Formula  Space group  System  Functional  Remark  Cell volume per atom [Å³ per atom]
beta-PtO2  Pnnm  -  SG4  -  10.6
Ca4As2HBr  R-3m, rhombohedral  -  PET-OMAD-S (machine-learned potential)  -  24.7
HfTiMnIr  P4mm, tetragonal  -  MACE-MPA-0 (machine-learned potential)  -  15.2
GaAsSiSe  P3m1, trigonal  -  DFT-LDA  -  22.7
Zr2TiRh  P4/mmm, tetragonal  -  AM05  -  18.2
Sn2PbSi  I-42d, tetragonal  -  optB88-vdW  -  34.0
BaSr2Zn3O6  C2, monoclinic  at 1.5 GPa  DFT (PBEsol)  -  15.2
In3AlPSb3  Amm2, orthorhombic  -  rVV10  -  32.7
RbLi2SbBr6  R-3, rhombohedral  -  DFT (PBEsol)  -  33.4
BeCdPb2Bi4  I-4, tetragonal  -  SG4  -  34.9
WIrCuAl3  P2/m, monoclinic  -  DFT (PBEsol)  -  17.0
InGaAl2N4  Cm, monoclinic  -  r2SCAN meta-GGA  -  11.9
VRhSb  F-43m  -  DFT (PBEsol)  -  18.0
Cu4ZrTe4  I-42m, tetragonal  -  r2SCAN+SOC  -  24.8
Mg3HgS4  Cmmm, orthorhombic  -  HSE06 hybrid DFT  -  18.5
BaO3  Aea2, orthorhombic  at 7.5 GPa  HSE06 hybrid DFT  -  15.0
TaNb2P3  I41md, tetragonal  -  r2SCAN meta-GGA  -  15.9
Sc4AsN3  Pm-3m  -  PET-OMAD-S (machine-learned potential)  -  13.5
YCuTeS  Cm  -  DFT (PBEsol)  -  23.1
In4BiSb3  P-43m, cubic  +0.8% uniaxial strain along [001]  DFT (PBEsol)  -  35.5
TiPdZn2  Imm2, orthorhombic  -  WC  -  14.2
Fr4Au4Se3S  Imm2, orthorhombic  -  r2SCAN meta-GGA  -  38.0
Mo3S2Se3Te  Cm  -  r2SCAN+D3(BJ)  -  20.4
GaIn2AlN4  Cmmm  -  SevenNet-0 (machine-learned potential)  -  11.6
In3Al3N2As4  P3m1  -  DFT (PBEsol)  -  20.8
TaWTiRu  F-43m, cubic  -  PET-OMAD-S (machine-learned potential)  -  15.3
Si3GeSn2  P3m1, trigonal  -2.25% biaxial strain in the (0001) plane  r2SCAN meta-GGA  -  24.3
ZnSbP  P3m1, trigonal  -  rVV10  -  21.5
Sc2InN3  Immm  +2% uniaxial strain along [100]  PET-OMAD-S (machine-learned potential)  -  11.7
Hg3Zn5S5Se3  P3m1, trigonal  +2.4% biaxial strain in the (0001) plane  DFT (PBEsol)  -  23.2
Nb3Te2  I4/mmm, tetragonal  +1% biaxial strain in the (001) plane  HSE06+D3(BJ)  -  20.7
Co3NiGa4Ge4  I-42m  -  DFT (PBEsol)  not the ground state  14.0